We ran optB88-vdW//r2SCAN+rVV10 on MoCl5 adsorbed on a full inhibitor layer of dichlorodimethylsilane (bound by SiMe2Cl2 → SiC2H6* + 2 Cl*; 2.0 per nm²) on clean W(110) surface (1.48 nm² supercell) (remark: not checked against measurements; the inhibitors move aside, over an unknown barrier) and found that its molecular adsorption energy (negative if bound) is -2.35 eV. When cleavage of the MoF₂–F bond in gas-phase MoF₃ is calculated with CCSD(T)//ωB97X-D3(BJ) (remark: not checked against measurements), the bond dissociation energy at 0 K is 5.42 eV.